Simulation summary

Crystal	Space group	Case	Method	Result
Ta2W3IrAl2	P4mm	-	BEEF-vdW	average DOS within approximately ±0.2 eV of the Fermi level 0.660 states/eV per atom
Ga3InPSb3	Amm2	-	TASK	average DOS within approximately ±0.2 eV of the Fermi level 0.023 states/eV per atom
L10 IrTa	-	-	PBEsol	average DOS within approximately ±0.2 eV of the Fermi level 0.712 states/eV per atom; average Fermi velocity 6.581 10⁵ m/s; shear modulus (VRH average) 120.7 GPa; isotropic Young's modulus in the Voigt–Reuss–Hill (VRH) scheme 319.1 GPa; C11 491.3 GPa; C12 163.6 GPa
Ru3TiC	Pm-3m	-	SOGGA	average DOS within approximately ±0.2 eV of the Fermi level 0.262 states/eV per atom; shear modulus (VRH average) 193.8 GPa; isotropic Young's modulus in the Voigt–Reuss–Hill (VRH) scheme 479.1 GPa; C11 637.9 GPa; C12 134.8 GPa; C44 162.7 GPa
YMg6Ca	P4/mmm	-	PBEsol	average DOS within approximately ±0.2 eV of the Fermi level 0.784 states/eV per atom
CuIrMoV	Pmmm	-	HSE06	average DOS within approximately ±0.2 eV of the Fermi level 0.446 states/eV per atom; average Fermi velocity 5.694 10⁵ m/s; shear modulus (VRH average) 112.7 GPa; isotropic Young's modulus in the Voigt–Reuss–Hill (VRH) scheme 296.0 GPa; Poisson's ratio νH in the Hill approximation 0.313; longitudinal acoustic velocity (polycrystalline average) 5.768 km/s
InZr4B2Se	P-6m2	using the Zr4InC2Se cell parameters	HSE06	average DOS within approximately ±0.2 eV of the Fermi level 0.350 states/eV per atom
Au2InSb	R-3m	+2.4% uniaxial deformation along [1-100]	mBEEF	average DOS within approximately ±0.2 eV of the Fermi level 0.438 states/eV per atom; average Fermi velocity 10.86 10⁵ m/s; σ (uniaxial, tension positive) 0.209 GPa
inverse Heusler Mn2RuSn	F-43m	-	WC	average DOS within approximately ±0.2 eV of the Fermi level 0.993 states/eV per atom; average Fermi velocity 2.098 10⁵ m/s; electron spin polarization in an energy window around EF -49.28 %; maximum spin magnetic moment on a single atom 3.495 μ_B
platinum diantimonide	Fm-3m	-	PBEsol	average DOS within approximately ±0.2 eV of the Fermi level 0.331 states/eV per atom; direction-averaged Drude plasma frequency 4.993 eV; direction-averaged ρλ 17.20 10⁻¹⁶ Ω m²
B19′ PdTi	-	-	optB86b-vdW	average DOS within approximately ±0.2 eV of the Fermi level 1.073 states/eV per atom; average Fermi velocity 2.970 10⁵ m/s
GaCuPdHf	F-43m	-	HSE06	average DOS within approximately ±0.2 eV of the Fermi level 0.246 states/eV per atom; average Fermi velocity 6.332 10⁵ m/s
cubic titanium trialuminide	-	(001) in-plane biaxial strain of -0.5%	mBEEF	average DOS within approximately ±0.2 eV of the Fermi level 0.540 states/eV per atom; average Fermi velocity 5.409 10⁵ m/s; strain energy 2.220 meV per atom; mean in-plane stress (negative in compression) -1.353 GPa
Zn2AgZr3	P4/mmm	(001) in-plane biaxial strain of -1.6%	HSE06	average DOS within approximately ±0.2 eV of the Fermi level 0.468 states/eV per atom; strain energy 2.568 meV per atom; mean in-plane stress (negative in compression) -1.509 GPa
Al3Pd2Y	P6/mmm	(10-10) in-plane biaxial strain of +1.5%	PBEsol+SOC	average DOS within approximately ±0.2 eV of the Fermi level 0.423 states/eV per atom
CuNi	P-6m2	-	PBEsol+SOC	average DOS within approximately ±0.2 eV of the Fermi level 0.885 states/eV per atom
InAu2Pd	P4/mmm	-	r2SCAN+rVV10	average DOS within approximately ±0.2 eV of the Fermi level 0.414 states/eV per atom; average Fermi velocity 7.394 10⁵ m/s
AuCaSb	P63mc	-	BEEF-vdW	average DOS within approximately ±0.2 eV of the Fermi level 0.050 states/eV per atom; shear modulus (VRH average) 21.52 GPa; isotropic Young's modulus in the Voigt–Reuss–Hill (VRH) scheme 54.78 GPa; C11 105.7 GPa; C12 60.92 GPa; C13 20.43 GPa
Zr2CN	P63/mmc	using the Nb2CN cell parameters	AM05	average DOS within approximately ±0.2 eV of the Fermi level 0.345 states/eV per atom
platinum digermanide	Pnnm	-	optB86b-vdW	average DOS within approximately ±0.2 eV of the Fermi level 0.381 states/eV per atom
Zr3Mo3C4	C2	-	r2SCAN+D3(BJ)-ATM	average DOS within approximately ±0.2 eV of the Fermi level 0.508 states/eV per atom
Ag5MgSr	I-4m2	-	HSE06	average DOS within approximately ±0.2 eV of the Fermi level 0.362 states/eV per atom; shear modulus (VRH average) 19.30 GPa; isotropic Young's modulus in the Voigt–Reuss–Hill (VRH) scheme 51.97 GPa; C11 78.63 GPa; C12 57.69 GPa; C13 32.94 GPa
Ni2PdSc3	P4/mmm	-	r²SCAN	average DOS within approximately ±0.2 eV of the Fermi level 0.582 states/eV per atom; direction-averaged Drude plasma frequency 6.136 eV; intraband plasma frequency ωp (E ∥ ab) 6.121 eV; free-carrier plasma energy in the c direction 6.166 eV; direction-averaged ρλ 8.253 10⁻¹⁶ Ω m²; in-plane ρλ product 8.086 10⁻¹⁶ Ω m²
Zn2Rh3Sr	P6/mmm	-	HSE06	average DOS within approximately ±0.2 eV of the Fermi level 0.458 states/eV per atom